Computed values

HSE run on O interstitial near the interface of SiO2 and Si0.75Ge0.25(001) strained to Si, Si0.75Ge0.25 side of interface 2, 0.8 Å in, coordinated by 2 Si when charged 0 and by 2 Si when charged -2 (remark: one site in one model; one charge is only metastable; its rebonding leaves an atom further out short of a bond; this method missed its lab check; includes rebonding) finished: mass-weighted displacement ΔQ between the charge states (0/-1) = 13.4 amu^½ Å
HSE06 on r2SCAN geometries run on amorphous InGaZnO4 (cooled at 3 K/ps), Zn atom (bonded to 4 O; 3.27 Å from the defect) at an O vacancy holding one H (charge -1; as H on metal; the missing O was bonded to 2 In and 1 Zn; nearest metals In at 1.8 Å, In at 1.9 Å, Zn at 2.2 Å, Ga at 3.3 Å and Zn at 3.5 Å) (remark: such values missed their lab check; a learned potential made the glass; it may ionize in a larger cell; metals trap two of the electrons, and in HSE06 such forms are almost never as stable as charge +1) finished: quadrupole coupling C_Q of ⁶⁷Zn = 28.7 MHz
r2SCAN with semicore states run on amorphous In-Ga-Zn oxide (In:Ga:Zn = 10:1:1), In atom (bonded to 6 O at 2.09 to 2.40 Å) (the lower in coupling of 2 such), defect-free, quenched sample 6 (remark: such values missed their lab check, which had only other elements; a learned potential made the glass) finished: quadrupole coupling C_Q of ¹¹⁵In = -162 MHz
PBEsol on HSE06 geometries run on alpha-Al2O3, lanthanum-calcium pair (LaAl–CaAl), charge 0, spin 1/2, about C1 symmetry, nucleus: O with 3 Al at 1.86 to 1.96 Å and 1 Ca at 2.47 Å, with the most spin finished: isotropic ¹⁷O hyperfine coupling a = -37.2 MHz, axial ¹⁷O hyperfine coupling b (A∥ = a + 2b) = -61.4 MHz, quadrupole coupling eQVzz/h of ¹⁷O = -4.83 MHz, net spin on the atom (in its Voronoi cell) = 0.386 electrons
HISS run on ordinary Si–N bond near the interface between the Si3N4 film and the polar surfaces of Al0.25Ga0.75N, 1.1 Å into the amorphous Si3N4 from interface 2, the N face, (000-1), of Al0.25Ga0.75N against Si3N4, total charge 0, reaction: among the atoms of Si-N + a free H atom, a step that forms N-H (remark: one path at one site in one model; a more direct path may be much lower; an end point may not be fully relaxed; the start is hardly a minimum; the climb out of an intermediate well exceeds this barrier; more than one step, with one saddle converged; not checked against measurements) finished: forward barrier = 0.02 eV
DD-PBE0 on HSE06 geometries run on periclase (MgO), nitrogen-lithium pair (NO–LiMg), charge +3, spin 1/2, about Cs symmetry, nucleus: Mg with 5 O at 1.95 to 2.14 Å and 1 N at 2.34 Å, 2.34 Å from the atom with the most spin, mean of 2 alike finished: quadrupole coupling eQVzz/h of ²⁵Mg = 7.09 MHz, net spin on the atom (in its Voronoi cell) = 0.004 electrons
PBEsol on r2SCAN geometries run on Si2 Ti1 (No. 63), magnesium hopping between interstitial positions, setting with a shortest and b longest (remark: not checked against measurements) finished: migration barrier (along [100]) = 1.28 eV, migration barrier (within the (010) plane) = 1.40 eV, migration barrier (in all three dimensions) = 1.87 eV, solution energy at the highest saddle (against bulk Mg) = 6.27 eV
LAK on r2SCAN geometries run on non-crystalline In–Ga–Zn oxide with [In]:[Ga]:[Zn] = 1:2:1, O atom (bonded to 2 In, 1 Ga and 1 Zn; 3.61 Å from the defect) at an O vacancy (charge +2; the missing O was bonded to 1 In, 1 Ga and 1 Zn; nearest metals Zn at 2.4 Å, Ga at 2.8 Å, In at 2.9 Å, Ga at 3.1 Å and Ga at 3.2 Å) (remark: such values missed their lab check; a learned potential made the glass) finished: quadrupole coupling C_Q of ¹⁷O = 5.18 MHz
HISS run on an As dangling bond (backed by two Ga) near the interface of Al2O3 on As-terminated GaAs(001), 0.7 Å into the GaAs from interface 1, the upper As-terminated (001) face of GaAs against Al2O3, total charge 0, reaction: As• + H2 → As-H + H (remark: one path at one site in one model; not checked against measurements) finished: reaction energy from separated reactants to separated products = 1.61 eV
ωB97X-D3(BJ) run on an intermediate of the gas-phase ligand exchange MoCp2Cl2 + AlH3 → MoHCpCl2 + AlH2Cp, singlet, with both the old and the new bonds finished: Al-C distance (bond that the reaction forms) = 2.13 Å, Al-C Mayer bond order (bond that the reaction forms) = 0.80
ωB97M-V/C-PCM//B3LYP-D4 run on aqueous cleavage of the Si-Si bond of SiH2-Si on an edge of a ten-atom cage cut from silicon and capped with H, as on a (100) face (a cluster model of silicon) by acid hydrolysis with H3O⁺, 3 extra explicit H2O, [etchant] = 1 M, direct route, no adduct (remark: this method missed its lab check; probably too high, as the hydronium must stay beside the bond) finished: Gibbs energy barrier at 25 °C (largest rise from the reactants or any minimum reached first) = 190.2 kJ/mol, log10 of the Eyring rate per bond in s⁻¹ (25 °C, 1 mol/L of etchant) = -20.5
r2SCAN+rVV10//rev-vdW-DF2 run on Co(tmeda)Cl2 adsorbed on Si-terminated CoSi2(111) precovered with 6.1 I per nm², 1.49 nm² cell, tmeda: tetramethylethylenediamine (remark: the same calculation in rev-vdW-DF2 missed its lab check on clean surfaces; an adsorbed state may be short-lived; the clean surface was searched harder than the layer; it binds differently on the clean surface) finished: change in adsorption energy from the clean surface (positive if weaker) = 2.22 eV
HSE06-D3(BJ) on r2SCAN+rVV10 geometries run on bilayer of GaSe-type GaInTe2 (Te-Ga-In-Te from the bottom) in AbbA CbbC stacking, stacking notation starts at the bottom, capitals mark anions (remark: not checked against measurements; sensitive to the layer spacing, which this method didn't relax) finished: energy relative to AbbA BaaB stacking = -11.44 meV per unit cell
r2SCAN+rVV10 run on hydroxylated bixbyite Y2O3(111), with 3.1 bridging OH per nm², after adsorbing 4.1 HCl per nm², reaction HCl(g) → HCl(surface, split or whole), 1.94 nm² cell (remark: not checked against measurements; a rebuilt layer, which a real surface needn't reach) finished: mean reaction energy (from zero up to this coverage) = -2.19 eV, mean reaction energy (from 3.1 per nm² up to this coverage) = -1.34 eV
r2SCAN+rVV10//rev-vdW-DF2 run on the reaction Ir(hfac)(CO)2* → Ir(hfac)(CO)* + CO* on Ir(111) precovered with 7.4 Si per nm², 1.61 nm² cell, hfac: hexafluoroacetylacetonate (remark: the same calculation in rev-vdW-DF2 missed its lab check on clean surfaces' barriers; the barrier may be too high, as the path starts above the reactants' lowest state; it binds differently on the clean surface) finished: energy of the transition state less that on the clean surface, both relative to the gas = 0.83 eV
r2SCAN+rVV10 run on α-cristobalite SiO2(101) at a hydroxyl coverage of 4.9 nm⁻² (one OH per silanol Si), reaction O-In(acac)2* + H2O → O-In(OH)(acac)* + Hacac (co-reactant's ligand exchange; following O-H* + In(acac)3 → O-In(acac)2* + Hacac; the grafted In is bonded to one O and one OH of the surface), slab area 1.63 nm² per cell finished: theoretical gap of the thin slab with its surface states (after the step, with any gaseous product gone) = 3.80 eV
r2SCAN+rVV10 on r2SCAN geometries run on p(2×1)-O/Mo(110) with O at 0.5 ML in 3-fold hollow sites, one impact of a neutral 50 eV Ar atom, incident at 75° from the normal, on a line that passes 1.77 Å from O 1.1 Å above the top and 0.94 Å from O 1.1 Å above the top, slab at 0 K, at the moment of the greatest force on the projectile (remark: not checked against measurements; one trajectory, not a mean) finished: potential energy (relative to the slab at rest and the projectile far away) = 4.80 eV
ωB97M-V/C-PCM//B3LYP-D4 run on rupture of the Hf–O linkage of Hf(OH)3-OHf(OH)3 (a molecular model of HfO2) in water on attack by HO2⁻ (whose O–O linkage stays intact), extra explicit waters: 3, etchant: 1 M, path: new group binds to the metal first (remark: this method missed its lab check; includes the metal's uptake of water; the metal may hold too few waters; forms with a further bridge, which can be much lower, were left out) finished: Gibbs energy of the third intermediate relative to the separated reactants (with the bond whole and a new group other than water on the metal, 25 °C) = -208.2 kJ/mol, Gibbs energy of the fourth transition state relative to the separated reactants (Hf-O breaks, 25 °C) = -161.9 kJ/mol, Gibbs energy of the product complex relative to the separated reactants (25 °C) = -179.4 kJ/mol
ωB97M-V/SMD//B3LYP-D4 run on third reaction intermediate for water-induced rupture of the Si-O bond in a Si(OSiH3)(OH)2-OSiH3 cluster representing SiO2, in aqueous solution, 4 further explicit waters, in pure water, associative path; at this point: adduct finished: Si-O Wiberg bond order (bond to the leaving group) = 0.30, intrinsic atomic orbital charge on the central Si = 1.87 e, intrinsic atomic orbital charge on the leaving O = -0.85 e
r2SCAN+rVV10//rev-vdW-DF2 run on surface reaction SiBrCl_ads → SiCl_ads + Br_ads on tetragonal MoSi2(110) terminated by both Mo and Si atoms (remark: not checked against measurements) finished: reaction energy (each species adsorbed separately) = -0.30 eV
LAK on r2SCAN geometries run on amorphous In-Ga-Zn oxide (In:Ga:Zn = 3:2:1), O atom (bonded to 3 In and 1 Ga at 2.11 to 2.22 Å), defect-free, quenched sample 3 (remark: such values missed their lab check; a learned potential made the glass) finished: quadrupole coupling C_Q of ¹⁷O = 2.01 MHz
PBE0-D3(BJ)//ωB97X-D3(BJ) run on gas-phase ligand-exchange reaction SiH3N(CH3)2 + SnCl4 → SiH2ClN(CH3)2 + SnHCl3 (remark: not checked against measurements) finished: activation enthalpy at 298 K (from separated reactants, singlet path) = 71.8 kJ/mol
r2SCAN+rVV10 run on HBr adsorbed on the bare (10-10) facet of Ru, coverage 1.09 × 10¹⁴ cm⁻², molecular state (remark: at best metastable, as a reacted form is lower in r2SCAN+rVV10) finished: shortest bond from adsorbate Br to surface Ru = 2.68 Å, largest change in Br-H bond length on adsorption = 0.034 Å
PBEsol ΔSCF on r2SCAN geometries run on beta-Ga2O3 (C2/m), In on Ga's site next to Si on Ga's site, charge +1, on the Ga site with 6 O at 1.94 to 2.07 Å and the Ga site with 4 O at 1.84 to 1.87 Å, atom: In with 6 O at 2.08 to 2.19 Å, part of the defect (remark: such values missed their lab check, which had only other elements) finished: core-level In 3d binding-energy shift (relative to In on Ga's site at charge 0) = 0.48 eV